We ran SevenNet-l3i5+D3(BJ) (machine-learned potential) on In2HfSiO7 (Cm) and found that its formation energy is -2.43 eV per atom.
When a (11-20)-oriented surface of NiAs-type PtBi (slab thickness = 4.4 Å) is calculated with PET-OMat-S (machine-learned potential), the surface energy is 0.37 J/m².
We ran DFT (LDA) on a neutral Nb-on-Ta antisite in Ag<sub>2</sub>TaNbO<sub>6</sub> (R-3, no. 148) (relative to the pure elements, supercell of 40 atoms) (remark: doubtful: it includes the strain energy of another functional's geometry) and found that its formation energy is 0.57 eV.
When a nanosheet of SnS<sub>2</sub> is calculated with DFT (PBEsol), the ionization potential is 6.75 eV.
When a slab cut parallel to the (001) plane of LiZn (thickness of about 7 Å, with substitution of the outermost Li by Mg) is calculated with DFT (LDA), the mean distance to the nearest neighbour is 2.573 Å, the height between the outermost atoms is 6.473 Å and the distance from a replaced site to the nearest atom of the rest of the film is 2.739 Å.
We ran GFN1-xTB (tight binding) on Al<sub>2</sub>GaAs<sub>3</sub> (Cc, no. 9) and found that its bulk modulus is 64 GPa.
When a nanosheet of alpha-SnSe (3-layer slab) is calculated with rev-vdW-DF2, the mean distance to the nearest neighbour is 2.756 Å, the height between the outermost atoms is 14.59 Å and the mean spacing of the layers is 5.835 Å.
When the (100) surface of rutile VO2 (P42/mnm) (4.6 Å film) is calculated with DFT (PBE), the work function is 5.53 eV. In experiments on VO2 (P21/c), the work function is 4.81 eV.